Calculated properties

According to r²SCAN+rVV10, C$_{15}$H$_{15}$FN$_{2}$O$_{2}$ (P$\bar{1}$, no. 2) has a field gradient Vzz (F) of 27.4 ×10²¹ V/m² and a field gradient's asymmetry (F) of 0.16.

At the r²SCAN level, EuGd$_{2}$O$_{4}$ (Fd$\bar{3}$m, no. 227) shows a field gradient Vzz (Eu) of 0.036 ×10²¹ V/m², a field gradient's asymmetry (Eu) of 0.61, a quadrupole coupling size (Eu) of 0.778 MHz, a highest NQR line (Eu) of 0.219 MHz, a field gradient Vzz (Gd) of -14.5 ×10²¹ V/m² and a field gradient's asymmetry (Gd) of 0.00.

According to r²SCAN+U+rVV10, Cs$_{2}$TlMoCl$_{6}$ (Fm$\bar{3}$m, no. 225) has a field gradient Vzz (Cs) of 0.00 ×10²¹ V/m², a field gradient Vzz (Tl) of -0.023 ×10²¹ V/m², a field gradient's asymmetry (Tl) of 0.00, a field gradient Vzz (Mo) of 0.022 ×10²¹ V/m², a field gradient's asymmetry (Mo) of 0.00 and a quadrupole coupling size (Mo) of 0.012 MHz.

At the r²SCAN level, Y$_{2}$TaRuSi$_{2}$ (P$\bar{4}$m2, no. 115) shows a field gradient Vzz (Ru) of 5.88 ×10²¹ V/m², a field gradient's asymmetry (Ru) of 0.00, a quadrupole coupling size (Ru) of 65.4 MHz, a highest NQR line (Ru) of 19.6 MHz, a field gradient Vzz (Si) of 2.01 ×10²¹ V/m² and a field gradient's asymmetry (Si) of 0.79.

At the r²SCAN+rVV10 level, GaAlTe$_{2}$ (P$\bar{6}$m2, no. 187) shows a field gradient Vzz (Ga) of -7.85 ×10²¹ V/m², a field gradient's asymmetry (Ga) of 0.00, a quadrupole coupling size (Ga) of 32.5 MHz, a highest NQR line (Ga) of 16.2 MHz, a field gradient Vzz (Al) of -3.36 ×10²¹ V/m² and a field gradient's asymmetry (Al) of 0.00.

According to r²SCAN, CsKU2O7 (P4/mmm) has a field gradient Vzz (Cs) of 3.12 ×10²¹ V/m², a field gradient's asymmetry (Cs) of 0.00, a quadrupole coupling size (Cs) of 0.258 MHz, a highest NQR line (Cs) of 0.055 MHz, a field gradient Vzz (K) of -0.55 ×10²¹ V/m² and a field gradient's asymmetry (K) of 0.00.

According to r²SCAN+rVV10, ScTi$_{4}$Te$_{8}$ (R$\bar{3}$m, no. 166) has a field gradient Vzz (Sc) of 0.72 ×10²¹ V/m², a field gradient's asymmetry (Sc) of 0.00, a quadrupole coupling size (Sc) of 3.84 MHz and a highest NQR line (Sc) of 0.824 MHz.

According to r²SCAN, La$_{2}$Cu$_{2}$Ga (Immm, no. 71) has a field gradient Vzz (La) of 7.75 ×10²¹ V/m², a field gradient's asymmetry (La) of 0.26, a quadrupole coupling size (La) of 38.6 MHz, a highest NQR line (La) of 8.21 MHz, a field gradient Vzz (Cu) of 5.08 ×10²¹ V/m² and a field gradient's asymmetry (Cu) of 0.07.

According to r²SCAN, Ti3V3Ga2 (R32) has a field gradient Vzz (Ti) of 3.67 ×10²¹ V/m², a field gradient's asymmetry (Ti) of 0.13, a quadrupole coupling size (Ti) of 21.9 MHz, a highest NQR line (Ti) of 4.69 MHz, a field gradient Vzz (V) of 3.62 ×10²¹ V/m² and a field gradient's asymmetry (V) of 0.36.

According to r²SCAN, Gd2(C2O4)(HPO3)2·4H2O (P-1) has a field gradient Vzz (Gd) of 5.07 ×10²¹ V/m², a field gradient's asymmetry (Gd) of 0.85, a quadrupole coupling size (Gd) of 156 MHz, a highest NQR line (Gd) of 86.8 MHz, a field gradient Vzz (C) of 3.86 ×10²¹ V/m² and a field gradient's asymmetry (C) of 0.30.

At the r²SCAN level, orthorhombic GdScO$_{3}$ shows a field gradient Vzz (Gd) of -17.5 ×10²¹ V/m², a field gradient's asymmetry (Gd) of 0.62, a quadrupole coupling size (Gd) of 538 MHz, a highest NQR line (Gd) of 286 MHz, a field gradient Vzz (Sc) of -1.17 ×10²¹ V/m² and a field gradient's asymmetry (Sc) of 0.95.

According to r²SCAN, huntite-type YbAl$_{3}$(BO$_{3}$)$_{4}$ has a field gradient Vzz (Al) of -0.39 ×10²¹ V/m², a field gradient's asymmetry (Al) of 0.37, a quadrupole coupling size (Al) of 1.37 MHz and a highest NQR line (Al) of 0.402 MHz.

According to r²SCAN+rVV10, NiMnSe$_{4}$ (P2/m, no. 10) has a field gradient Vzz (Ni) of 0.44 ×10²¹ V/m², a field gradient's asymmetry (Ni) of 0.53, a quadrupole coupling size (Ni) of 1.73 MHz, a highest NQR line (Ni) of 0.905 MHz, a field gradient Vzz (Mn) of -1.20 ×10²¹ V/m² and a field gradient's asymmetry (Mn) of 0.75.

According to r²SCAN+rVV10, HgGeSe (P2$_{1}$/m, no. 11) has a field gradient Vzz (Ge) of -4.20 ×10²¹ V/m², a field gradient's asymmetry (Ge) of 0.16, a quadrupole coupling size (Ge) of 19.9 MHz, a highest NQR line (Ge) of 3.31 MHz, a field gradient Vzz (Se) of -4.47 ×10²¹ V/m² and a field gradient's asymmetry (Se) of 0.69.

According to r²SCAN, Pt$_{8}$Ga$_{2}$Si (C2/m, no. 12) has a field gradient Vzz (Ga) of 7.49 ×10²¹ V/m², a field gradient's asymmetry (Ga) of 0.43, a quadrupole coupling size (Ga) of 31.0 MHz, a highest NQR line (Ga) of 16.0 MHz, a field gradient Vzz (Si) of -1.30 ×10²¹ V/m² and a field gradient's asymmetry (Si) of 0.32.

At the r²SCAN+U level, Ra$_{2}$MnPaO$_{6}$ (I4/mmm, no. 139) shows a field gradient Vzz (Ra) of 2.08 ×10²¹ V/m², a field gradient's asymmetry (Ra) of 0.00, a field gradient Vzz (Mn) of 0.78 ×10²¹ V/m², a field gradient's asymmetry (Mn) of 0.01, a quadrupole coupling size (Mn) of 6.19 MHz and a highest NQR line (Mn) of 1.86 MHz.

According to r²SCAN, YZr$_{2}$Sn (Cmcm, no. 63) has a field gradient Vzz (Y) of -3.16 ×10²¹ V/m², a field gradient's asymmetry (Y) of 0.03, a field gradient Vzz (Sn) of -0.86 ×10²¹ V/m² and a field gradient's asymmetry (Sn) of 0.72.

According to r²SCAN, Ca$_{2}$Mg$_{3}$Pd$_{4}$ (Cmce, no. 64) has a field gradient Vzz (Ca) of 1.30 ×10²¹ V/m², a field gradient's asymmetry (Ca) of 0.34, a quadrupole coupling size (Ca) of 1.28 MHz and a highest NQR line (Ca) of 0.272 MHz.

At the r²SCAN level, Mg$_{2}$Ir$_{2}$Zn$_{3}$ (C2/m, no. 12) shows a field gradient Vzz (Mg) of 0.39 ×10²¹ V/m², a field gradient's asymmetry (Mg) of 0.22, a quadrupole coupling size (Mg) of 1.90 MHz and a highest NQR line (Mg) of 0.565 MHz.

At the r²SCAN+rVV10 level, Y6AgTe5 (C2/m) shows a field gradient Vzz (Ag) of -1.86 ×10²¹ V/m² and a field gradient's asymmetry (Ag) of 0.69.

At the r²SCAN+rVV10 level, NaAcSiSe$_{4}$ (P2$_{1}$/m, no. 11) shows a field gradient Vzz (Si) of -1.03 ×10²¹ V/m² and a field gradient's asymmetry (Si) of 0.76.

According to r²SCAN+rVV10, BaSr$_{3}$Pt$_{2}$ (C2/m, no. 12) has a field gradient Vzz (Ba) of 1.52 ×10²¹ V/m², a field gradient's asymmetry (Ba) of 0.74, a quadrupole coupling size (Ba) of 8.69 MHz and a highest NQR line (Ba) of 4.73 MHz.

At the r²SCAN level, SrCaPt2Ga2 (P-3m1) shows a field gradient Vzz (Sr) of -5.54 ×10²¹ V/m², a field gradient's asymmetry (Sr) of 0.00, a quadrupole coupling size (Sr) of 40.9 MHz, a highest NQR line (Sr) of 6.81 MHz, a field gradient Vzz (Ca) of -1.17 ×10²¹ V/m² and a field gradient's asymmetry (Ca) of 0.00.

At the r²SCAN level, La$_{3}$PdSi$_{3}$ (C2/m, no. 12) shows a field gradient Vzz (Pd) of 17.5 ×10²¹ V/m², a field gradient's asymmetry (Pd) of 0.18, a quadrupole coupling size (Pd) of 280 MHz and a highest NQR line (Pd) of 83.4 MHz.

At the r²SCAN level, ScPS (Pnma, no. 62) shows a field gradient Vzz (Sc) of 1.06 ×10²¹ V/m², a field gradient's asymmetry (Sc) of 0.62, a quadrupole coupling size (Sc) of 5.65 MHz, a highest NQR line (Sc) of 1.16 MHz, a field gradient Vzz (P) of -10.1 ×10²¹ V/m² and a field gradient's asymmetry (P) of 0.54.

At the r²SCAN level, NaYbS$_{2}$ (R$\bar{3}$m, no. 166) shows a field gradient Vzz (Na) of -0.17 ×10²¹ V/m², a field gradient's asymmetry (Na) of 0.00, a quadrupole coupling size (Na) of 0.422 MHz, a highest NQR line (Na) of 0.211 MHz, a field gradient Vzz (S) of 1.74 ×10²¹ V/m² and a field gradient's asymmetry (S) of 0.07.

At the r²SCAN+rVV10 level, K$_{3}$NaSe$_{4}$ (Immm, no. 71) shows a field gradient Vzz (Na) of 2.07 ×10²¹ V/m², a field gradient's asymmetry (Na) of 0.14, a quadrupole coupling size (Na) of 5.20 MHz, a highest NQR line (Na) of 2.61 MHz, a field gradient Vzz (Se) of 62.3 ×10²¹ V/m² and a field gradient's asymmetry (Se) of 0.04.

According to r²SCAN, wendwilsonite (Ca$_{2}$Mg(AsO$_{4}$)$_{2}$·2H$_{2}$O) has a field gradient Vzz (Ca) of 2.29 ×10²¹ V/m², a field gradient's asymmetry (Ca) of 0.56, a quadrupole coupling size (Ca) of 2.26 MHz, a highest NQR line (Ca) of 0.469 MHz, a field gradient Vzz (Mg) of 1.31 ×10²¹ V/m² and a field gradient's asymmetry (Mg) of 0.17.

According to r²SCAN+rVV10, FrK$_{2}$H$_{3}$ (P$\bar{3}$m1, no. 164) has a field gradient Vzz (Fr) of -26.9 ×10²¹ V/m², a field gradient's asymmetry (Fr) of 0.00, a field gradient Vzz (K) of 0.91 ×10²¹ V/m², a field gradient's asymmetry (K) of 0.00, a quadrupole coupling size (K) of 1.32 MHz and a highest NQR line (K) of 0.661 MHz.

At the r²SCAN level, InHf$_{5}$S$_{8}$ (C2/m, no. 12) shows a field gradient Vzz (In) of -9.70 ×10²¹ V/m², a field gradient's asymmetry (In) of 0.26, a quadrupole coupling size (In) of 181 MHz and a highest NQR line (In) of 30.0 MHz.

According to r²SCAN, Na$_{4}$WO$_{5}$ (P$\bar{1}$, no. 2) has a field gradient Vzz (W) of -30.0 ×10²¹ V/m² and a field gradient's asymmetry (W) of 0.38.

At the r²SCAN level, K2PdRh2O6 (C2/m) shows a field gradient Vzz (K) of -4.25 ×10²¹ V/m², a field gradient's asymmetry (K) of 0.05, a quadrupole coupling size (K) of 6.19 MHz, a highest NQR line (K) of 3.10 MHz, a field gradient Vzz (Rh) of -1.53 ×10²¹ V/m² and a field gradient's asymmetry (Rh) of 0.08.